First-principles data

According to PBE, a (100) film of MoPt (~11 Å slab cut parallel to {0001} of the hexagonal parent structure, with Re occupying the outermost Mo sites) has a work function of 5.4 eV.
According to LDA, the (110) surface of L10 PtZn (8.1 Å thick film) has a work function of 4.9 eV.
At the vdW-DF-C09 level, the (100) surface of umangite (Cu3Se2) (9.4 Å thick film) shows a work function of 5.6 eV.
According to PBE, the (111) surface of Cu in Fm-3m, cubic (10.3 Å thick film) has a work function of 4.8 eV. As measured, it has a work function of 4.85 eV ((111) face).
At the PBE level, the (100) surface of AuGa in Pnma, orthorhombic (12.4 Å thick film) shows a work function of 4.4 eV.
According to PBE, the (100) surface of PtPdGe2 in Pmn2_1, orthorhombic (7.3 Å thick film) has a work function of 4.5 eV.
At the PBEsol+D3(BJ) level, the (11-20) surface of SnSi2CGe2 in P3m1, trigonal (5.7 Å thick film) (remark: doubtful: the cell's symmetry or starting geometry may have kept it from a lower structure) shows a work function of 4.9 eV.
At the PBE level, the (10-10) surface of GaAl in R-3m (10.0 Å film) shows a work function of 4.1 eV.
According to RPBE, the (100) surface of RuAl2 in I4/mmm, tetragonal (15.6 Å thick film) has a work function of 4.0 eV.
At the PBEsol level, the (100) surface of CuTe2I in P2_1/c, monoclinic (7.9 Å thick film) shows a work function of 4.8 eV.
According to MS2, the (100) surface of SnGe in Fmmm, orthorhombic (8.2 Å thick film) has a work function of 4.3 eV.
At the LDA level, the (11-20) surface of BaGa4Sn in P3m1 (7.1 Å film) (remark: doubtful) shows a work function of 3.2 eV.